Computed values

Q: What does r2SCAN+rVV10 give for Ag1 Al1 P2 Se6 [C2]?
A: The Ag RMS displacement per axis at 298 K is 0.187 Å, the Al RMS displacement per axis at 298 K is 0.111 Å, the P RMS displacement per axis at 298 K is 0.098 Å and the Se RMS displacement per axis at 298 K is 0.110 Å.

Q: What does r2SCAN+rVV10 give for In2 Se3 Te1 Zn1 [P1]?
A: The Zn RMS displacement per axis at 298 K is 0.126 Å, the In RMS displacement per axis at 298 K is 0.119 Å, the Te RMS displacement per axis at 298 K is 0.114 Å and the Se RMS displacement per axis at 298 K is 0.115 Å.

Q: What does DFT (r2SCAN) give for Au1 Cu1 F6 [P21/c]?
A: The Cu RMS displacement per axis at 298 K is 0.080 Å, the Au RMS displacement per axis at 298 K is 0.077 Å and the F RMS displacement per axis at 298 K is 0.121 Å.

Task: estimate the r2SCAN+U result for As3 Fe1 O9 [Cc].
Answer: Fe RMS displacement per axis at 298 K 0.083 Å, As RMS displacement per axis at 298 K 0.081 Å and O RMS displacement per axis at 298 K 0.113 Å

Q: What does DFT (r2SCAN) give for Na2ZnSi2O6 [Fdd2]?
A: The Na RMS displacement per axis at 298 K is 0.122 Å, the Zn RMS displacement per axis at 298 K is 0.090 Å, the Si RMS displacement per axis at 298 K is 0.076 Å and the O RMS displacement per axis at 298 K is 0.101 Å.

Task: estimate the DFT (r2SCAN) result for rhabdophane-type LaPO4.
Answer: La RMS displacement per axis at 298 K 0.077 Å, P RMS displacement per axis at 298 K 0.079 Å and O RMS displacement per axis at 298 K 0.104 Å

Task: estimate the DFT (r2SCAN) result for ordered CuGaTe0.5Se1.5 [C2].
Answer: Cu RMS displacement per axis at 298 K 0.126 Å, Ga RMS displacement per axis at 298 K 0.100 Å, Te RMS displacement per axis at 298 K 0.095 Å and Se RMS displacement per axis at 298 K 0.096 Å

Q: What does r2SCAN+rVV10 give for Al2 Te6 Zn3 [R3]?
A: The Zn RMS displacement per axis at 298 K is 0.126 Å, the Al RMS displacement per axis at 298 K is 0.112 Å and the Te RMS displacement per axis at 298 K is 0.108 Å.

Task: estimate the r2SCAN+rVV10 result for Cu2 Ge1 S1 Te3 Zn1 [Cm].
Answer: Cu RMS displacement per axis at 298 K 0.124 Å, Zn RMS displacement per axis at 298 K 0.118 Å, Ge RMS displacement per axis at 298 K 0.096 Å, Te RMS displacement per axis at 298 K 0.099 Å and S RMS displacement per axis at 298 K 0.099 Å

Task: estimate the DFT (r2SCAN) result for Mg2 Mo1 O7 Se1 [P21].
Answer: Mg RMS displacement per axis at 298 K 0.093 Å, Mo RMS displacement per axis at 298 K 0.088 Å, Se RMS displacement per axis at 298 K 0.088 Å and O RMS displacement per axis at 298 K 0.115 Å

Q: What does r2SCAN+rVV10 give for Mg2 Te3 Zn1 [Cc]?
A: The Mg RMS displacement per axis at 298 K is 0.136 Å, the Zn RMS displacement per axis at 298 K is 0.134 Å and the Te RMS displacement per axis at 298 K is 0.121 Å.

Q: What does r2SCAN+rVV10 give for BaAg2SnSe2S2 [C2]?
A: The Ag RMS displacement per axis at 298 K is 0.169 Å, the Ba RMS displacement per axis at 298 K is 0.121 Å, the Sn RMS displacement per axis at 298 K is 0.108 Å, the Se RMS displacement per axis at 298 K is 0.120 Å and the S RMS displacement per axis at 298 K is 0.121 Å.

Q: What does r2SCAN+rVV10 give for Ca2InAlSe5 [Cmc21]?
A: The Ca RMS displacement per axis at 298 K is 0.128 Å, the In RMS displacement per axis at 298 K is 0.111 Å, the Al RMS displacement per axis at 298 K is 0.103 Å and the Se RMS displacement per axis at 298 K is 0.108 Å.

Q: What does DFT (r2SCAN) give for β-LiAsSe2?
A: The Li RMS displacement per axis at 298 K is 0.191 Å, the As RMS displacement per axis at 298 K is 0.118 Å and the Se RMS displacement per axis at 298 K is 0.126 Å.

Task: estimate the DFT (r2SCAN) result for Mn1 Pd1 Se4 Ti1 [Cm].
Answer: Mn RMS displacement per axis at 298 K 0.109 Å, Pd RMS displacement per axis at 298 K 0.112 Å, Ti RMS displacement per axis at 298 K 0.100 Å and Se RMS displacement per axis at 298 K 0.101 Å

Task: estimate the r2SCAN+rVV10 result for Al5Sb3Te3 [Pmm2].
Answer: Al RMS displacement per axis at 298 K 0.112 Å, Sb RMS displacement per axis at 298 K 0.104 Å and Te RMS displacement per axis at 298 K 0.117 Å

Task: estimate the DFT (r2SCAN) result for Au2 Ba1 Ge1 S4 [C2221].
Answer: Ba RMS displacement per axis at 298 K 0.144 Å, Au RMS displacement per axis at 298 K 0.129 Å, Ge RMS displacement per axis at 298 K 0.114 Å and S RMS displacement per axis at 298 K 0.128 Å

Q: What does DFT (r2SCAN) give for Ag2 S3 Se1 Si1 Sr1 [P1]?
A: The Ag RMS displacement per axis at 298 K is 0.165 Å, the Sr RMS displacement per axis at 298 K is 0.135 Å, the Si RMS displacement per axis at 298 K is 0.099 Å, the Se RMS displacement per axis at 298 K is 0.112 Å and the S RMS displacement per axis at 298 K is 0.117 Å.

Q: What does DFT (r2SCAN) give for Cu6 O8 Sn1 [Fm-3m]?
A: The Cu RMS displacement per axis at 298 K is 0.077 Å, the Sn RMS displacement per axis at 298 K is 0.063 Å and the O RMS displacement per axis at 298 K is 0.080 Å.

Task: estimate the DFT (r2SCAN) result for Al2 Fe1 S1 Se3 [P1].
Answer: Fe RMS displacement per axis at 298 K 0.113 Å, Al RMS displacement per axis at 298 K 0.102 Å, Se RMS displacement per axis at 298 K 0.104 Å and S RMS displacement per axis at 298 K 0.105 Å

Task: estimate the r2SCAN+rVV10 result for Ga2 S2 Te1 [Cc].
Answer: Ga RMS displacement per axis at 298 K 0.108 Å, Te RMS displacement per axis at 298 K 0.104 Å and S RMS displacement per axis at 298 K 0.120 Å

Task: estimate the DFT (r2SCAN) result for α′-Ga2S3 [Cc].
Answer: Ga RMS displacement per axis at 298 K 0.098 Å and S RMS displacement per axis at 298 K 0.103 Å

Task: estimate the DFT (r2SCAN) result for CaZnO2 [Pna21].
Answer: Ca RMS displacement per axis at 298 K 0.112 Å, Zn RMS displacement per axis at 298 K 0.097 Å and O RMS displacement per axis at 298 K 0.107 Å

Task: estimate the r2SCAN+rVV10 result for Ge2 Se3 Sn1 [P3m1].
Answer: Sn RMS displacement per axis at 298 K 0.109 Å, Ge RMS displacement per axis at 298 K 0.116 Å and Se RMS displacement per axis at 298 K 0.102 Å

Q: What does DFT (r2SCAN) give for CdAl4P4Se [R3m]?
A: The Cd RMS displacement per axis at 298 K is 0.128 Å, the Al RMS displacement per axis at 298 K is 0.089 Å, the P RMS displacement per axis at 298 K is 0.085 Å and the Se RMS displacement per axis at 298 K is 0.110 Å.

Task: estimate the DFT (r2SCAN) result for Co3Ir2 [C2/m].
Answer: Co RMS displacement per axis at 298 K 0.068 Å and Ir RMS displacement per axis at 298 K 0.060 Å

Task: estimate the DFT (r2SCAN) result for Ba1 Ir1 O6 Te1 [P312].
Answer: Ba RMS displacement per axis at 298 K 0.095 Å, Ir RMS displacement per axis at 298 K 0.070 Å, Te RMS displacement per axis at 298 K 0.070 Å and O RMS displacement per axis at 298 K 0.096 Å

Task: estimate the DFT (r2SCAN) result for ordered Mg0.2Zn0.8O [P3m1].
Answer: Mg RMS displacement per axis at 298 K 0.079 Å, Zn RMS displacement per axis at 298 K 0.085 Å and O RMS displacement per axis at 298 K 0.082 Å

Q: What does DFT (r2SCAN) give for Mg2 O3 Zn1 [Cc]?
A: The Mg RMS displacement per axis at 298 K is 0.077 Å, the Zn RMS displacement per axis at 298 K is 0.081 Å and the O RMS displacement per axis at 298 K is 0.079 Å.

Q: What does r2SCAN+rVV10 give for Cd1 Cu2 Se2 Sn1 Te2 [Fmm2]?
A: The Cu RMS displacement per axis at 298 K is 0.144 Å, the Cd RMS displacement per axis at 298 K is 0.138 Å, the Sn RMS displacement per axis at 298 K is 0.109 Å, the Te RMS displacement per axis at 298 K is 0.115 Å and the Se RMS displacement per axis at 298 K is 0.114 Å.

Task: estimate the r2SCAN+rVV10 result for S1 Se2 [C2].
Answer: Se RMS displacement per axis at 298 K 0.147 Å and S RMS displacement per axis at 298 K 0.151 Å

Task: estimate the DFT (r2SCAN) result for Cu2 Hg1 S2 Se2 Sn1 [Fmm2].
Answer: Cu RMS displacement per axis at 298 K 0.140 Å, Hg RMS displacement per axis at 298 K 0.153 Å, Sn RMS displacement per axis at 298 K 0.102 Å, Se RMS displacement per axis at 298 K 0.110 Å and S RMS displacement per axis at 298 K 0.109 Å